an adlayer of AlCl on Al/Cu-terminated θ-CuAl2(101), 1.41 nm² cell by RPBE//rev-vdW-DF2 (remark: not checked against measurements; lies above a mixture of thinner and denser layers in rev-vdW-DF2) → mean adsorption energy per adsorbate (negative if bound) (2.8 per nm²) -1.64 eV
reaction Rh(C2H4)2(acac)* → Rh(C2H4)2* + acac* on Rh(111) precovered with 10.2 O per nm², 1.57 nm² cell, acac: acetylacetonate by RPBE//rev-vdW-DF2 → energy of the transition state relative to the gas-phase reactant 2.31 eV
bare (110)-oriented tantalum surface, C atom (in CH3Ga; bonded to 3 H and Ga) of reacted GaMe3 (split into CH3Ga (on Ta) and 2 × CH3 (on Ta)), coverage 0.81 per nm² by r2SCAN on r2SCAN+rVV10 geometries (remark: other products may be lower) → Bader charge of C (ground state) -0.43 e
α-Al2O3, Mn_Al, charge 0, spin 2, about C1 symmetry, nucleus: O with 3 Al at 1.83 to 1.95 Å and 1 Mn at 1.97 Å, 1.97 Å from the atom with the most spin by HSE → isotropic ¹⁷O hyperfine coupling a -10.5 MHz, axial ¹⁷O hyperfine coupling b (A∥ = a + 2b) -1.38 MHz, quadrupole coupling eQVzz/h of ¹⁷O 2.23 MHz, field-gradient asymmetry η 0.60, net spin on the atom (in its Voronoi cell) 0.072 electrons, net s spin on the atom (in its PAW sphere) 0.005 electrons
m-HfO2(-111) (bare, then O exchanged for 2 Cl, 0.8/nm²), recoil ejection of HfCl from the surface, kick along the outward normal to the group HfCl as a whole with ligands that it shared with its neighbours, which has 6 Hf-O and 1 Cl-Hf bonds to the surface and whose Hf lies 2.45 Å below the highest atom, 1.31 nm² cell at 0 K by r²SCAN → mean Bader charge of the O bonded to it (before the kick) -1.32 e
α-cristobalite SiO2(101) with 4.9 single silanols per nm², band of the Si-O stretch of OH bonded to Si (one mode per cell) at the reacting site after the step O-SiMe3* + InMe3 → O-InMe2* + SiMe4 (earlier: SiMe3(NMe2) binds at O-H and loses NMe2 as HNMe2), 1.6 nm² cell by r2SCAN+rVV10 (remark: such values missed their lab check in r2SCAN+rVV10; the product may have lower forms) → harmonic wavenumber 929 cm-1, harmonic wavenumber with D in place of H 929 cm-1
interstitial O near the interface of Al2O3 on Ga-terminated GaAs(001), 0.7 Å into the GaAs from interface 2, the lower cation-terminated (001) face of GaAs against Al2O3, bonded to 4 Al at charge 0, bonded to 2 Al at charge -2, Fermi level at the VBM of GaAs, against O2 molecules by r²SCAN (remark: one site in one model; its depth differs with its charge; not checked against measurements) → formation energy (charge -2) -0.81 eV
Ti segregant at the N-terminated Rh(111)/WC-type TaN(0001) coincidence interface, one solute atom per 1.00 nm², matched at 16:13 surface cells, rotated by 13.9°, TaN strained by 1.5% and 1.5% by GGA-PBEsol (remark: not checked against measurements; an idealized interface, with no sites tried inside the TaN) → segregation energy from a substitutional site in bulk Rh (negative if bound) (most stable site) -1.29 eV